Computed values

Calculations on the (11$\bar{2}$0) surface of tungsten chromium phosphide WCr$_2$P$_3$ [P$\bar{6}$m2] (film 7.8 angstroms in thickness) with PBEsol (remark: doubtful) yield a DOS near E$_F$ (about ±0.2 eV) of 1.134 states/eV per atom.
With rSCAN, we obtain for a two-dimensional crystal of niobium tungsten sulfide NbWS$_4$ [Cm] (1 monolayer) a DOS near E$_F$ (about ±0.2 eV) of 0.445 states/eV per atom.
Calculations on the (001) surface of Fe [Fm$\bar{3}$m] (film 3.4 angstroms in thickness) with r2SCAN (remark: doubtful) yield a work function of 4.86 eV. In the lab, Fe (bcc, Im-3m) shows a work function of 4.68 eV (single crystal, (001) face).
With HSE06@PBE, we obtain for a two-dimensional crystal of Si$_3$H an E$_{vac}$ − E$_{CBM}$ of 3.46 eV.
With LDA, we obtain for the (010) surface of scandium indium nitride Sc$_4$InN$_5$ [Immm] (film 9.0 angstroms in thickness) (remark: doubtful: it includes the strain energy of another functional's geometry) a γ$_{surf}$ of 1.40 J/m².
With r2SCAN, we obtain for the (11$\bar{2}$0) surface of scandium gold germanide ScAuGe [P6$_3$mc] (film 4.4 angstroms in thickness) a DOS near E$_F$ (about ±0.2 eV) of 0.312 states/eV per atom.
Calculations on a 2D form of CdCl6Hf [R3] (1-layer slab) with PBE (remark: doubtful: it includes the strain energy of another functional's geometry) yield a ΔE$_f$ of -1.65 eV atom⁻¹.
With rev-vdW-DF2, we obtain for a two-dimensional crystal of CdCl2-type NiI$_2$ [R$\bar{3}$m] (1 monolayer) (remark: not the ground state) a largest on-site spin moment of 1.211 μ_B.
With PBE, we obtain for substitutional boron on the carbon site (B$_\text{C}$) (next to 3 Si and 1 W) in WSiC$_2$ [P3m1] (1 in every 18 substituted) a DOS near E$_F$ (about ±0.4 eV) of 0.267 states/eV per atom.
Calculations on the (11-20) surface of RuIr [P-6m2] (5.4 Å film) with PET-MAD-S 1.6 (machine-learned potential) yield a γ$_{surf}$ of 3.41 J/m².
With PBE, we obtain for the (010) surface of GaAlAsP [Cm] (5.9 Å film) an ionization potential (IP) of 5.37 eV.
With PBE0, we obtain for the barium strontium titanium oxide Ba$_2$SrTi$_3$O$_9$ [P4mm] a calculated largest gap near E$_F$ of 4.066 eV and a calculated energy gap between occupied and unoccupied states of 4.066 eV.
Calculations on the hafnium zirconium nitride HfZr$_2$N$_3$ [P$\bar{3}$m1] with RPBE yield a DOS near E$_F$ (about ±0.4 eV) of 0.332 states/eV per atom.
Calculations on a neutral Se vacancy in CdSe [Fm-3m] (32-atom cell) with PBE yield an average outward displacement of the defect's nearest neighbors of 0.118 Å and a greatest distance moved by any host atom of 0.118 Å.
With PBEsol, we obtain for the (100) surface of CoNiCu intermetallic [Imm2] (film 6.2 angstroms in thickness) a γ$_{surf}$ of 2.49 J/m².
Calculations on substitutional mercury on the aluminum site (Hg$_\text{Al}$) in Cr3Si-type Mo$_3$Al (1 in every 8 substituted) with PBEsol yield a unit-cell edge length a of 4.941 Å, a doped-site bond distance d$_{avg}$, averaged over the 12 nearest neighbours of 2.810 Å and a volume change per atom of 1.099 %.
With PBE, we obtain for a (101)-oriented film of calcium iron phosphide CaFe$_2$P$_2$ (thickness: approx. 7 Å) (remark: doubtful) a work function of 4.64 eV.
Calculations on a neutral vacant oxygen site (Va$_\text{O}$) (site 4 of 5) in cadmium zinc oxide CdZn$_4$O$_5$ [Cm] (30-site supercell) with HSE06@PBE yield a calculated largest gap near E$_F$ of 1.471 eV and a calculated energy gap between occupied and unoccupied states of 1.471 eV.
With PBE+D3(BJ), we obtain for a sheet of AlCl3 [C2/m] (3 layers) an energy of cleavage of 0.19 J/m².
Calculations on a neutral vacant tellurium site (Va$_\text{Te}$) (next to 2 Mg and 2 Zn) in magnesium cadmium zinc telluride MgCdZn$_2$Te$_4$ [P$\bar{4}$m2] (pure-element reservoirs, 32-atom supercell) with PBEsol (remark: doubtful: it includes the strain energy of another functional's geometry) yield a defect formation enthalpy ΔH$_f$ of 3.36 eV.
Calculations on a neutral Se vacancy (site 2 of 3) in Sn4S4Se3Te [P3m1] (36-atom cell) with PBE+D3(BJ) yield an average outward displacement of the defect's nearest neighbors of 0.041 Å and a greatest distance moved by any host atom of 0.576 Å.
With r2SCAN+D3(BJ), we obtain for NbW$_2$S$_4$Se$_2$ [Cm] a unit-cell edge length a of 12.47 Å, a b lattice parameter of 3.274 Å and a cell parameter along the c axis of 9.796 Å.
Calculations on the (0001) surface of corundum-type In$_2$O$_3$ [R$\bar{3}$c] (film 7.4 angstroms in thickness) with HSE06@PBE yield a calculated direct gap E$_g$,dir of 2.837 eV. In experiments on bulk In2O3 (cubic, Ia-3), the band gap is 2.8 eV.
Calculations on the scandium indium gallium oxide Sc$_2$InGaO$_6$ [R3] with TPSS yield a ΔE$_f$ of -2.66 eV atom⁻¹.
With PBEsol, we obtain for the titanium iridium silicide TiIrSi [Pnma] (remark: doubtful: the average over energy may be far from the value at the Fermi level itself, and can even change the other way) a DOS near E$_F$ (about ±0.4 eV) of 0.641 states/eV per atom.
Calculations on the potassium lanthanum titanium oxide KLaTi$_2$O$_6$ [I$\bar{4}$2m] with PBEsol yield a calculated bandgap of 1.84 eV.
Calculations on the (010) surface of SnGe$_2$SeTe$_2$ [Cm] (film 6.3 angstroms in thickness) with HSE06@PBE yield an E$_{vac}$ − E$_{CBM}$ of 3.90 eV.
With SevenNet-l3i5 (machine-learned potential), we obtain for a neutral germanium-on-scandium antisite (Ge$_\text{Sc}$) in Sc$_2$Ge$_2$Te$_5$ [P$\bar{3}$m1] (pure-element reservoirs, 36-atom supercell) (remark: doubtful: it includes the strain energy of another functional's geometry) a defect formation enthalpy ΔH$_f$ of 2.59 eV.
Calculations on the (110) surface of SC16 GaAs [Pa-3] (12.2 Å film) with LDA yield a γ$_{surf}$ of 0.84 J/m². In the lab, GaAs (F-43m) shows a surface energy of 0.73 J/m² (single crystal, (110) face, indentation bend fracture).
Calculations on substitutional hafnium on the zirconium site (Hf$_\text{Zr}$) in ZrMo$_2$ intermetallic [I4$_1$/amd] ((001)-oriented, in-plane biaxial strain of -0.8%, 1 of 8 sites doped) with optB88-vdW (remark: doubtful: it includes the strain energy of another functional's geometry) yield a ΔE$_{sub}$ of -0.08 eV.
With PBEsol, we obtain for a neutral Al vacancy (next to 1 Ir, 3 Mo and 6 Ru) in MoRu2Ir2Al4 [P3m1] (36-atom cell) a DOS near E$_F$ (about ±0.4 eV) of 0.624 states/eV per atom.
Calculations on the (001) surface of MgF2 [Pa-3] (9.9 Å film) with HSE06@PBE yield a calculated direct gap E$_g$,dir of 7.927 eV. Measurements on bulk MgF2 (P42/mnm) find a band gap of 12.0 eV.